{"formula": "an O vacancy with added S near the interface of amorphous HfO2 on amorphous In3GaZn2O8", "case": "0.1 Å into the amorphous HfO2 from interface 1", "xc": "DFT-r2SCAN", "remark": "one site in one model; one charge is only metastable; the glass itself may hold the carrier; the defect moves or rebonds away from this site; includes a wider rearrangement of the stack; its depth differs with its charge; the same calculation in HSE06 missed its lab check", "+5/+4 trap level above the valence band edge of amorphous In3GaZn2O8 [eV]": -0.27}